Within DFT-PBEsol, Cs3La2LuS6 in C2/m is found to have a formation energy of -1.89 eV/atom.
Within DFT-PBE, InGa2AlSb3As in Cm is found to have a formation energy of -0.16 eV/atom.
Sb2SSeTe in P21/m was studied in DFT-PBEsol, where its formation energy equals -0.21 eV/atom.
ClPPbSn in P2/m was studied in DFT-PBE, where its formation energy equals -0.41 eV/atom.